Calculated properties

## FeMnS$_2$ [P-4m2]
r2SCAN+rVV10 shifted to the HSE06 gap results
long-wavelength refractive index: 2.53
ε$_{inf}$: 6.41
refractive index at 589 nm: 2.73
birefringence in the long-wavelength limit: 0.485
optical birefringence at 589 nm: 0.625
photon energy at which the direct absorption coefficient reaches 1 μm⁻¹: 2.77 eV

## SnHfSc [P4/nmm]
r2SCAN results
remark: metallic, and in good metals electrons carry most of the heat
electronic thermal conductivity from the Wiedemann–Franz law at 300 K: 19 W/(m K)
bulk modulus divided by modulus of rigidity: 2.24
longitudinal wave speed c$_L$: 4.15 km s⁻¹
speed of sound (transverse waves): 2.20 km s⁻¹
mean acoustic wave velocity: 2.46 km s⁻¹
Debye temp.: 256 K
glass limit of κ$_{lat}$: 0.58 W/(m K)

## Hf2Ni2AlSb [I-42d]
HSE06 results
calculated bandgap: 0.65 eV

## Ac$_3$N$_3$Br [R-3]
r2SCAN+rVV10 results
V$_{zz}$ at the Ac nucleus: 26.1 ×10²¹ V/m²
EFG asymmetry parameter η at the Ac site: 0.05
V$_{zz}$ at the N nucleus: -2.22 ×10²¹ V/m²
EFG asymmetry parameter η at the N site: 0.22
absolute value of the nuclear quadrupole coupling constant of nitrogen: 1.10 MHz
frequency of the uppermost N NQR line: 0.883 MHz